Calculated properties

When a Pd7Se2(001)/lanthanum copper oxysulfide (001) junction is calculated with r2SCAN+rVV10 (remark: this method failed a lab check: work of separation), the separation work is 2.19 J/m².

When an AgScO2(11-20)/cubic zirconia(111) junction, fit 2 is calculated with r2SCAN+rVV10, the separation work is 1.21 J/m², the shortest interatomic distance across the interface is 2.09 Å and the interface dipole (ID) is -0.911 eV.

We ran r2SCAN+rVV10 on Fm-3m YH2(111) on P63mc GaN(0001)A (remark: this method failed a lab check: work of separation) and found that its separation work is 2.70 J/m².

When P2/c InTaO4(010) on Pca21 HfO2(100) is calculated with r2SCAN+rVV10, the separation work is 2.67 J/m², the shortest interatomic distance across the interface is 2.14 Å and the interface dipole (ID) is -0.809 eV.

We ran r2SCAN+rVV10 on a lanthanum hexaboride (111)/sodium bismuthate (0001) junction (remark: this method failed a lab check: work of separation) and found that its separation work is 4.34 J/m².

We ran r2SCAN+rVV10 on P-3m1 Ta2C(0001) on R3m InSe(0001) (remark: this method failed a lab check: work of separation) and found that its separation work is 1.91 J/m².

We ran r2SCAN+rVV10 on F-43m CuI(110) on I-42d CuInSe2(110) and found that its separation work is 0.730 J/m², its shortest interatomic distance across the interface is 2.33 Å and its interface dipole (ID) is -0.155 eV.

We ran r2SCAN+rVV10 on P21/m PbTi3O7(100) on Fm-3m GeTe(110) and found that its separation work is 0.244 J/m², its shortest interatomic distance across the interface is 3.38 Å and its interface dipole (ID) is 0.00682 eV.